Calculated properties

| compound | space group | system | method | remark | result |
|---|---|---|---|---|---|
| aqueous equilibrium [Ni(H2O)6]²⁺ + C10H12N2O8⁴⁻ ⇌ [Ni(C10H12N2O8)(H2O)]²⁻ + 5 H2O | - | ligand, in any protonation state: ethylenediaminetetraacetate | PBE0-D3(BJ)/SMD//B3LYP-D4 with 12 explicit outer waters | the same calculation in ωB97M-V/SMD missed its lab check; the method's mean absolute error on like measurements is 2.2 log units; a species may have a lower form | log10 of the binding constant at 25 °C 36.9 |
| non-crystalline InGaZnO4 formed by cooling at 3 kelvin per picosecond | - | Zn atom (bonded to 4 O; 2.40 Å from the defect) at an O vacancy holding two H (charge +2; as one H on metal and a hydroxyl; the missing O was bonded to 3 Ga; nearest metals Ga at 1.6 Å, Ga at 2.1 Å, Ga at 2.7 Å, Ga at 2.9 Å and In at 3.4 Å) | LAK on r²SCAN geometries | such values missed their lab check; a learned potential made the glass; includes a lasting rearrangement of the glass; the sign means little, as η is near 1 | quadrupole coupling C_Q of ⁶⁷Zn -22.6 MHz |
| hydroxylated monoclinic HfO2(-111) with 2.3 terminal and 2.3 bridging OH/nm² | - | reaction O-H* + MoCl5 → O-MoCl4* + HCl (first ligand exchange), surface supercell of 1.31 nm² | r²SCAN+rVV10 | not checked against measurements | reaction energy (from the separated reactants to the separated products, at the best site found) -2.46 eV |
| CH2C(O)CHCO* dissociation into CH2C(CH)O* and CO* on Ru(0001) | - | - | rev-vdW-DF2 | not checked against measurements | reaction energy (each species adsorbed separately) -0.06 eV |
| a-Ga-Zn-O (cation ratio Ga:Zn = 2:1) | - | O atom (bonded to 3 Ga; 2.88 Å from the defect) at an O vacancy holding two H (charge 0; as two H on metals; the missing O was bonded to 3 Ga; nearest metals Ga at 1.9 Å, Ga at 2.0 Å, Ga at 2.4 Å, Ga at 3.3 Å and Ga at 3.4 Å) | r2SCAN | not checked against measurements; a learned potential made the glass; with the core hole its sign may differ | initial-state O 1s binding-energy shift (relative to its element's mean in the defect-free film) 0.30 eV; initial-state O 1s binding-energy shift (relative to the same atom without the defect) 0.02 eV |
| substitutional N on the O site in amorphous In-Zn-O (In:Zn = 1:2) | - | O site, d(O–Zn) = 1.96, 2.03 Å and d(O–In) = 2.06, 2.46 Å in the defect-free cell, EF = E_CBM, chemical potentials from ½N2 and ½O2 | HSE06 | a learned potential made the glass; not checked against measurements, and a related check on crystals missed; a single hole may be bound too weakly; one site in one model | formation energy (charge 0) 4.56 eV |
| elementary step CH2CHCH* → CHCHCH* + H* on Si-terminated MoSi2(10-11) (hexagonal phase) | - | - | RPBE//rev-vdW-DF2 | - | activation barrier from the adsorbed reactant 0.74 eV |
| the gas-phase ion-pair formation e⁻ + AlBr2 → AlBr⁺ + Br⁻ + e⁻ | - | - | ωB97M-V//ωB97X-D3(BJ) | not checked against measurements | thermochemical threshold energy at 0 K 8.00 eV |
| gas-phase reaction Sc(NHMe)3 → ScH(NHMe)2 + HN=CH2 | - | - | PBE0-D3(BJ) | - | magnitude of the transition state's imaginary frequency 261 cm-1; C-H distance in the transition state (breaking bond) 2.370 Å; Sc-N distance in the transition state (breaking bond) 2.254 Å; Sc-H distance in the transition state (forming bond) 1.920 Å |
| bare Si(100), with buckled dimers (p(2×2)) | - | surface Si atom (bonded to 3 Si, and to N of the adsorbate; 0.2 Å below the adsorbate-free surface's top heavy atom) beside intact adsorbed SiMe3(NHSiMe3), coverage 0.85 per nm² | PBEsol ΔSCF on r²SCAN+rVV10 geometries | its lab check passed, but had no case like this; at best metastable, as a reacted form is lower | core-level Si 2p3/2 binding energy (from the vacuum level of the adsorbate-free surface, calibrated to one measured line) 105.14 eV; core-level Si 2p3/2 binding-energy shift (relative to the substrate's own line) 0.80 eV |
| bare W(110) substrate | - | ordered monolayer of the carboxylic acid C13H26O2 (R-COOH → RCOO* + ½ H2, R = dodecyl), surface density 4.04 molecules per nm², 2 in each cell | BEEF-vdW on rev-vdW-DF2 geometries | this kind of calculation missed its lab check; such changes were mostly too negative | change in work function on coating -1.97 eV |
| α-quartz silicon dioxide | P3_221, trigonal | Ga at the Si position, spin magnetic moments of 1 and 0 μB in charge states 0 and -1, respectively | HISS | this method missed its lab check | transition level above valence band (0/-1) 2.03 eV; transition level below conduction band (0/-1) 6.95 eV |
| gaseous SbF2Br | - | name: bromodifluoroantimony | r²SCAN-D4//ωB97X-D3(BJ) | not checked against measurements | vertical ionization energy 10.82 eV; adiabatic ionization energy 10.66 eV; vertical electron affinity 0.35 eV; adiabatic electron affinity 1.58 eV; anion vertical detachment energy 3.21 eV |
| gaseous HfClBr2 | - | name: dibromochlorohafnium | ωB97M-V without VV10//ωB97X-D3(BJ) | - | dipole moment 0.09 D |
| aluminum nitride | P6_3mc, hexagonal | ordered As-for-N substitution (1 per 8 N sites), wurtzite-type, uncharged Al8N7As cell in space group P3m1, [0001] tensile loading with all other stresses relaxed to zero | PBEsol | - | true tensile stress (at 11.2% tensile strain) 26.9 GPa; true tensile stress (at 11.9% tensile strain) 27.2 GPa; true tensile stress (at 12.2% tensile strain) 27.2 GPa |
| gaseous VO2(OH) | - | name: hydroxodioxovanadium | ωB97M-V//ωB97X-D3(BJ) | - | V 3d share of the extra electron's orbital in the relaxed anion 70 %; V 4s share of the extra electron's orbital in the relaxed anion 17 %; O 2p share of the extra electron's orbital in the relaxed anion 12 %; root-mean-square radius of the extra electron's orbital in the relaxed anion 1.2 Å |